First-principles data

Cs4GaNbCl12 in R-3m by DFT-PBEsol => mass density 3.409 g/cm^3, average nearest-neighbor distance ⟨d_NN⟩ 2.594 angstrom, cell parameter a 7.287 angstrom, lattice parameter c 35.59 angstrom, average Nb-site bond length (6 nearest neighbors) 2.358 angstrom
monoclinic ordered InSbSe0.5Te2.5 in Pm by PBE+D3(BJ) => mass density 6.598 g/cm^3, average nearest-neighbor distance ⟨d_NN⟩ 2.919 angstrom, cell parameter a 7.306 angstrom, b-axis length 4.229 angstrom, lattice parameter c 10.00 angstrom, conventional unit-cell parameter β 104.3 °
monoclinic YAlSc8Ga2N12 in C2/m by DFT-r2SCAN => mass density 4.870 g/cm^3, average nearest-neighbor distance ⟨d_NN⟩ 2.180 angstrom, cell parameter a 8.901 angstrom, b-axis length 8.900 angstrom, lattice parameter c 7.097 angstrom, conventional unit-cell parameter β 108.3 °
cubic Co3NiSi8 in Pm-3m, +1% uniaxial strain parallel to [110] by DFT-r2SCAN => mass density 5.051 g/cm^3, average nearest-neighbor distance ⟨d_NN⟩ 2.300 angstrom, shortest Co–neighbor distance in the first coordination shell 2.297 angstrom, longest center-to-vertex distance in the Co coordination polyhedron 2.305 angstrom, ⟨ε_⊥⟩ -0.323 %
berlinite AlPO4 in P3121 by DFT-PBE => mass density 2.456 g/cm^3, average nearest-neighbor distance ⟨d_NN⟩ 1.577 angstrom, cell parameter a 5.058 angstrom, lattice parameter c 11.17 angstrom, average Al-site bond length (4 nearest neighbors) 1.755 angstrom; vs expt.: density 2.56 g/cm³ (trigonal, single crystal, 298 K), a = 4.942, c = 10.97 Å (berlinite, α-quartz type)
trigonal ordered Ga0.25Al0.75N in P3m1 by DFT-PBEsol => mass density 4.013 g/cm^3, average nearest-neighbor distance ⟨d_NN⟩ 1.902 angstrom, cell parameter a 3.130 angstrom, lattice parameter c 20.16 angstrom, average Ga-site bond length (4 nearest neighbors) 1.934 angstrom
tetragonal KHg4As3 in P4/mmm by DFT-PBE => mass density 8.182 g/cm^3, average nearest-neighbor distance ⟨d_NN⟩ 2.885 angstrom, average K-site bond length (16 nearest neighbors) 3.741 angstrom
trigonal Co10NiAg in P3m1 by DFT-PBE => mass density 9.092 g/cm^3, average nearest-neighbor distance ⟨d_NN⟩ 2.457 angstrom, cell parameter a 2.541 angstrom, lattice parameter c 24.69 angstrom, average Ag-site bond length (12 nearest neighbors) 2.680 angstrom
PdSe2 in Pa-3, +3% biaxial strain in the (001) plane by rVV10 => mass density 6.741 g/cm^3, average nearest-neighbor distance ⟨d_NN⟩ 2.503 angstrom, shortest Se–neighbor distance in the first coordination shell 2.460 angstrom, longest center-to-vertex distance in the Se coordination polyhedron 2.733 angstrom, lattice strain perpendicular to the (001) planes -3.447 %; vs expt.: unstrained PdSe2 (distorted pyrite-type orthorhombic, Pbca): density 6.77 g/cm³
Fe2Re in P63/mmc by DFT-PBE => mass density 13.97 g/cm^3, average nearest-neighbor distance ⟨d_NN⟩ 2.430 angstrom, cell parameter a 4.624 angstrom, lattice parameter c 7.650 angstrom, average Re-site bond length (16 nearest neighbors) 2.751 angstrom
monoclinic InSb3STe2Se3 in Cm by PBE+D3(BJ) => mass density 5.926 g/cm^3, average nearest-neighbor distance ⟨d_NN⟩ 2.693 angstrom, cell parameter a 14.57 angstrom, b-axis length 3.986 angstrom, lattice parameter c 9.800 angstrom, conventional unit-cell parameter β 98.73 °
diamond cubic Pb by DFT-PBEsol => mass density 8.382 g/cm^3, average nearest-neighbor distance ⟨d_NN⟩ 2.987 angstrom, cell parameter a 6.899 angstrom, average Pb-site bond length (4 nearest neighbors) 2.987 angstrom; vs expt.: Pb (Fm-3m): density 11.3 g/cm³ (300 K)
trigonal ordered Mg0.5Zn0.5GeO2 in P3m1 by DFT-PBEsol => mass density 4.380 g/cm^3, average nearest-neighbor distance ⟨d_NN⟩ 2.002 angstrom, cell parameter a 3.246 angstrom, lattice parameter c 12.42 angstrom, average Ge-site bond length (4 nearest neighbors) 2.265 angstrom
hexagonal BiAgO2 in P6_3/mmc by DFT-PBE => mass density 7.642 g/cm^3, average nearest-neighbor distance ⟨d_NN⟩ 2.158 angstrom, cell parameter a 3.696 angstrom, lattice parameter c 12.81 angstrom, average Bi-site bond length (6 nearest neighbors) 2.415 angstrom
orthorhombic GeTe in Pnma by rVV10 => mass density 5.707 g/cm^3, average nearest-neighbor distance ⟨d_NN⟩ 2.894 angstrom, cell parameter a 12.32 angstrom, b-axis length 4.282 angstrom, lattice parameter c 4.418 angstrom, average Te-site bond length (3 nearest neighbors) 2.901 angstrom; vs expt.: GeTe (R3m): density 6.14 g/cm³
Na2NiAs2 in Cmcm by DFT (LDA) => mass density 4.359 g/cm^3, average nearest-neighbor distance ⟨d_NN⟩ 2.582 angstrom, cell parameter a 5.775 angstrom, b-axis length 13.06 angstrom, lattice parameter c 5.141 angstrom, average distance from the Na site to its first coordination shell 3.245 angstrom
tetragonal In2Te5 in I4/m by DFT-PBEsol => mass density 6.202 g/cm^3, average nearest-neighbor distance ⟨d_NN⟩ 2.856 angstrom, cell parameter a 7.984 angstrom, lattice parameter c 7.290 angstrom, average In-site bond length (4 nearest neighbors) 2.829 angstrom
cubic InS in Fm-3m by DFT-PBEsol => mass density 5.598 g/cm^3, average nearest-neighbor distance ⟨d_NN⟩ 2.793 angstrom, cell parameter a 5.586 angstrom, average S-site bond length (6 nearest neighbors) 2.793 angstrom; vs expt.: InS (orthorhombic, Pnnm): density 5.2 g/cm³ (298 K)
In2GaP2Sb in P3m1 by DFT-PBEsol => mass density 5.052 g/cm^3, average nearest-neighbor distance ⟨d_NN⟩ 2.530 angstrom, cell parameter a 4.195 angstrom, lattice parameter c 20.83 angstrom, average P-site bond length (4 nearest neighbors) 2.524 angstrom
monoclinic GaAl2P3 in Cc by DFT-PBEsol => mass density 2.946 g/cm^3, average nearest-neighbor distance ⟨d_NN⟩ 2.362 angstrom, cell parameter a 6.688 angstrom, b-axis length 11.58 angstrom, lattice parameter c 6.687 angstrom, conventional unit-cell parameter β 109.5 °
trigonal Ge2BiInS5 in P3m1 by rev-vdW-DF2 => mass density 5.210 g/cm^3, average nearest-neighbor distance ⟨d_NN⟩ 2.672 angstrom, cell parameter a 3.886 angstrom, lattice parameter c 15.34 angstrom, average In-site bond length (6 nearest neighbors) 2.701 angstrom
rhombohedral AlTaO4 in R-3m by DFT-PBE => mass density 7.755 g/cm^3, average nearest-neighbor distance ⟨d_NN⟩ 2.064 angstrom, cell parameter a 3.514 angstrom, lattice parameter c 16.34 angstrom, average Al-site bond length (8 nearest neighbors) 2.134 angstrom; vs expt.: AlTaO4 (alumotantite, Pbcn): density 7.47 g/cm³
rhombohedral NiTi3 in R-3m by DFT-PBEsol => mass density 5.629 g/cm^3, average nearest-neighbor distance ⟨d_NN⟩ 2.630 angstrom, cell parameter a 2.837 angstrom, lattice parameter c 25.68 angstrom, average distance from the Ti site to its first coordination shell 2.744 angstrom
monoclinic ordered Sc0.25Ga0.5Al0.25N in Cm by DFT-PBE => mass density 5.568 g/cm^3, average nearest-neighbor distance ⟨d_NN⟩ 2.062 angstrom, cell parameter a 12.91 angstrom, b-axis length 4.366 angstrom, lattice parameter c 8.489 angstrom, conventional unit-cell parameter β 90.03 °